Calculations on 3C-SiC(100) with a NbRh overlayer with r2SCAN meta-GGA yield an interface energy of 1.33 J/m².
With r2SCAN meta-GGA, we obtain for LaGa2 on AlN(0001) an interface energy of 1.71 J/m².
With r2SCAN meta-GGA, we obtain for diamond(100) with a HfGe overlayer an interface energy of 2.57 J/m².
With r2SCAN meta-GGA, we obtain for ZnO(0001̄) with a VPd₂ overlayer an interface energy of -0.37 J/m².
Calculations on Cr on diamond(001) with r2SCAN meta-GGA yield an interface energy of 3.97 J/m².
Calculations on Ti on CdS(000-1) with r2SCAN meta-GGA yield an interface energy of -2.77 J/m².
Calculations on α-Ga₂O₃(112̄0) with a Nb₃Os overlayer with r2SCAN meta-GGA yield an interface energy of -1.52 J/m².
Calculations on Rh2Si on GaAs(001) with r2SCAN meta-GGA yield an interface energy of 1.17 J/m².
Calculations on ZnO(0001̄) with a V₃Pt overlayer with r2SCAN meta-GGA yield an interface energy of -1.27 J/m².
Calculations on Si(100) with a Ni₂Si overlayer, with Y segregated at the interface with r2SCAN meta-GGA yield an interface energy of 0.64 J/m².
With r2SCAN meta-GGA, we obtain for ZnS(001) with a NbGe₂ overlayer an interface energy of 1.04 J/m².
With r2SCAN meta-GGA, we obtain for GaN(101̄0) with a ZrB₁₂ overlayer an interface energy of 1.78 J/m².
Calculations on Si(111) with an Y₃Si₅ overlayer, with Ga segregated at the interface with r2SCAN meta-GGA yield an interface energy of 0.20 J/m².
With r2SCAN meta-GGA, we obtain for InAs(100) with a TaSi₂ overlayer an interface energy of 1.48 J/m².
Calculations on AlN(0001̄) with a NbIr overlayer with r2SCAN meta-GGA yield an interface energy of 2.05 J/m².
Calculations on ScB2 on AlN(0001) with r2SCAN meta-GGA yield an interface energy of 1.60 J/m².